Calculated properties

Ru [P63/mmc], Mn_Ru at the (10-12) CTB / r2SCAN meta-GGA (remark: not checked against measurements; this method probably overstates the magnetism) / segregation energy E_seg at the fault-plane site with the smaller atomic volume, negative if segregation is favourable -0.354 eV